Calculated properties

Ba2AcLaO4I2 (space group Pm), Amm2 order with 71% unlike pairs | MACE-MPA-0 (machine-learned potential) | energy relative to the Amm2 ordering with 53% unlike pairs 11.39 meV/atom